When randomly placed W atoms on Al sites in Al3Sc (space group Pm-3m) (2.9 per 100 lattice sites, or 4% of the Al sites, atoms at rest, averaged over directions) is calculated with LDA + Kubo-Greenwood on PBEsol geometries, the electrical resistivity in the T → 0 limit is 64.6 uOhm cm and the concentration-normalised residual resistivity of the defects is 22 μΩ cm per % of sites.